Calculated properties

crystal  theory  remark  result
NaAlF4(010) (Cmcm)/ZnO(11-20) (P63mc) heterojunction  r²SCAN+rVV10 with HSE06 band edges  -  valence-band edge of NaAlF4 above that of ZnO -3.54 eV; conduction-band edge of NaAlF4 above that of ZnO 3.23 eV
MgAl2O4(100) (Fd-3m)/PbTiO3(100) (Pm-3m) heterojunction  r²SCAN+rVV10 with HSE06 band edges  -  valence-band edge of MgAl2O4 above that of PbTiO3 -2.62 eV; conduction-band edge of MgAl2O4 above that of PbTiO3 1.94 eV
Mg3P2(110) (Ia-3)/Li2Se(110) (Fm-3m) heterojunction  r²SCAN+rVV10 with HSE06 band edges  -  valence-band edge of Mg3P2 above that of Li2Se 0.757 eV; conduction-band edge of Mg3P2 above that of Li2Se -0.689 eV
Cu2WS4(001) (I-42m)/BP(110) (F-43m) heterojunction  r²SCAN+rVV10 with HSE06 band edges  -  valence-band edge of Cu2WS4 above that of BP -0.819 eV; conduction-band edge of Cu2WS4 above that of BP -0.467 eV
BaTe(100) (Fm-3m)/Ba2ZnSb2(010) (Ibam) heterojunction  r²SCAN+rVV10 with HSE06 band edges  -  valence-band edge of BaTe above that of Ba2ZnSb2 -1.27 eV; conduction-band edge of BaTe above that of Ba2ZnSb2 0.157 eV
SrS(100) (Fm-3m)/ZnTe(110) (F-43m) heterojunction, fit 2  r²SCAN+rVV10 with HSE06 band edges  -  valence-band edge of SrS above that of ZnTe -1.16 eV; conduction-band edge of SrS above that of ZnTe 0.227 eV
BaSnO3(110) (Pm-3m)/Ba3W2O9(01-12) (R-3c) heterojunction  r²SCAN+rVV10 with HSE06 band edges  -  valence-band edge of BaSnO3 above that of Ba3W2O9 -0.0760 eV; conduction-band edge of BaSnO3 above that of Ba3W2O9 -2.42 eV
CaSO4(100) (Cmcm)/V2O5(001) (P21/m) heterojunction  r²SCAN+rVV10 with HSE06 band edges  -  valence-band edge of CaSO4 above that of V2O5 1.39 eV; conduction-band edge of CaSO4 above that of V2O5 6.77 eV
MgAl2O4(110) (Fd-3m)/ZnGa2O4(110) (Fd-3m) heterojunction  r²SCAN+rVV10 with HSE06 band edges  -  valence-band edge of MgAl2O4 above that of ZnGa2O4 -0.301 eV; conduction-band edge of MgAl2O4 above that of ZnGa2O4 2.55 eV
Fm-3m NaCl(100) on P4/nmm PrSF(001)  r²SCAN+rVV10 with HSE06 band edges  4f levels left out  valence-band edge of NaCl above that of PrSF -2.07 eV; conduction-band edge of NaCl above that of PrSF 2.54 eV
LaSeF(10-10) (P63/mmc)/CsPbBr3(010) (Pnma) heterojunction  r²SCAN+rVV10 with HSE06 band edges  -  valence-band edge of LaSeF above that of CsPbBr3 -0.890 eV; conduction-band edge of LaSeF above that of CsPbBr3 -0.109 eV
BeO(0001)A (P63mc)/LaRhO3(110) (Pnma) heterojunction  r²SCAN+rVV10 with HSE06 band edges  -  valence-band edge of BeO above that of LaRhO3 -2.68 eV; conduction-band edge of BeO above that of LaRhO3 4.77 eV
Fm-3m PbF2(111) on P21/m ZrSe3(001)  r²SCAN+rVV10 with HSE06 band edges  -  valence-band edge of PbF2 above that of ZrSe3 -1.34 eV; conduction-band edge of PbF2 above that of ZrSe3 3.14 eV
MgF2(100) (P42/mnm)/LuPO4(110) (I41/amd) heterojunction, fit 2  r²SCAN+rVV10 with HSE06 band edges  -  valence-band edge of MgF2 above that of LuPO4 -2.44 eV; conduction-band edge of MgF2 above that of LuPO4 -1.10 eV
Fm-3m BaSe(100) on I4/mmm Sr4As2O(001)  r²SCAN+rVV10 with HSE06 band edges  -  valence-band edge of BaSe above that of Sr4As2O -1.07 eV; conduction-band edge of BaSe above that of Sr4As2O -0.150 eV
R-3 CaSnO3(10-14) on P42/mnm SnO2(100), fit 2  r²SCAN+rVV10 with HSE06 band edges  -  valence-band edge of CaSnO3 above that of SnO2 0.363 eV; conduction-band edge of CaSnO3 above that of SnO2 2.31 eV
Al2O3(100) (C2/m)/LiRhO2(10-14) (R-3m) heterojunction  r²SCAN+rVV10 with HSE06 band edges  -  valence-band edge of Al2O3 above that of LiRhO2 -1.93 eV; conduction-band edge of Al2O3 above that of LiRhO2 1.32 eV
InF3(01-12) (R-3c)/ZnSe(110) (F-43m) heterojunction  r²SCAN+rVV10 with HSE06 band edges  -  valence-band edge of InF3 above that of ZnSe -4.62 eV; conduction-band edge of InF3 above that of ZnSe -0.521 eV
GdAlO3(100) (Pnma)/SiO2(10-10) (P3221) heterojunction, fit 2  r²SCAN+rVV10 with HSE06 band edges  4f levels left out  valence-band edge of GdAlO3 above that of SiO2 1.50 eV; conduction-band edge of GdAlO3 above that of SiO2 0.471 eV
SrF2(111) (Fm-3m)/MgCl2(0001) (P-3m1) heterojunction  r²SCAN+rVV10 with HSE06 band edges  -  valence-band edge of SrF2 above that of MgCl2 -0.124 eV; conduction-band edge of SrF2 above that of MgCl2 1.95 eV
MgF2(101) (P42/mnm)/SrGa4O7(100) (C2/c) heterojunction  r²SCAN+rVV10 with HSE06 band edges  -  valence-band edge of MgF2 above that of SrGa4O7 -2.75 eV; conduction-band edge of MgF2 above that of SrGa4O7 2.51 eV
NaF(100) (Fm-3m)/RbLaSe2(10-14) (R-3m) heterojunction  r²SCAN+rVV10 with HSE06 band edges  -  valence-band edge of NaF above that of RbLaSe2 -4.36 eV; conduction-band edge of NaF above that of RbLaSe2 1.61 eV
PbTe(100) (Fm-3m)/MgO(100) (Fm-3m) heterojunction  r²SCAN+rVV10 with HSE06 band edges  -  valence-band edge of PbTe above that of MgO 1.96 eV; conduction-band edge of PbTe above that of MgO -4.35 eV
Fm-3m CdO(100) on P63/mmc WSe2(0001)  r²SCAN+rVV10 with HSE06 band edges  -  valence-band edge of CdO above that of WSe2 -0.459 eV; conduction-band edge of CdO above that of WSe2 -0.996 eV
Ba3Nb2O8(01-15) (R-3m)/CrN(100) (Fm-3m) heterojunction  r²SCAN+rVV10 with HSE06 band edges  -  valence-band edge of Ba3Nb2O8 above that of CrN -3.29 eV; conduction-band edge of Ba3Nb2O8 above that of CrN 1.28 eV
AgI(110) (F-43m)/HfSiO4(101) (I41/amd) heterojunction  r²SCAN+rVV10 with HSE06 band edges  -  valence-band edge of AgI above that of HfSiO4 1.80 eV; conduction-band edge of AgI above that of HfSiO4 -3.22 eV
I41/amd HfSiO4(100) on P-3m1 Pd3P2S8(0001)  r²SCAN+rVV10 with HSE06 band edges  -  valence-band edge of HfSiO4 above that of Pd3P2S8 -1.05 eV; conduction-band edge of HfSiO4 above that of Pd3P2S8 3.71 eV
P4/nmm ThOS(001) on F-43m SiC(110)  r²SCAN+rVV10 with HSE06 band edges  -  valence-band edge of ThOS above that of SiC -0.761 eV; conduction-band edge of ThOS above that of SiC -1.14 eV
Fm-3m CaTe(100) on Fm-3m SrSe(100)  r²SCAN+rVV10 with HSE06 band edges  -  valence-band edge of CaTe above that of SrSe 1.24 eV; conduction-band edge of CaTe above that of SrSe 0.325 eV
MgS(100) (Fm-3m)/Cu2ZnGeS4(001) (I-42m) heterojunction  r²SCAN+rVV10 with HSE06 band edges  -  valence-band edge of MgS above that of Cu2ZnGeS4 -1.09 eV; conduction-band edge of MgS above that of Cu2ZnGeS4 1.08 eV
P42/mnm ZnF2(110) on P-3m1 HfS2(0001), fit 2  r²SCAN+rVV10 with HSE06 band edges  -  valence-band edge of ZnF2 above that of HfS2 -3.40 eV; conduction-band edge of ZnF2 above that of HfS2 0.905 eV
Fm-3m Na2Te(110) on I-42d CaGeN2(110)  r²SCAN+rVV10 with HSE06 band edges  -  valence-band edge of Na2Te above that of CaGeN2 -0.226 eV; conduction-band edge of Na2Te above that of CaGeN2 -1.52 eV